Crystal & System & Functional & Clamped-ion piezoelectric constant e33 [C/m²] & Internal-strain part of the piezoelectric constant e33 [C/m²] & Clamped-ion elastic constant C33 [GPa] \\
\hline
Mg and Zr co-doped wurtzite AlN (16.7% and 16.7% of cation sites, respectively) & (0001) layer biaxially strained by +2%, one quasi-random Al$_{32}$Mg$_{8}$Zr$_{8}$N$_{48}$ structure, one polar domain & r2SCAN+rVV10 & -0.34 & 3.38 & 359 \\